With GW (G₀W₀@r2SCAN), we obtain for half-Heusler NbCoSn a quasiparticle weight at the valence band maximum of 0.69, a theoretical band-gap energy (incl. SOC) of 1.14 eV and a theoretical minimum direct band gap with spin-orbit coupling of 1.57 eV.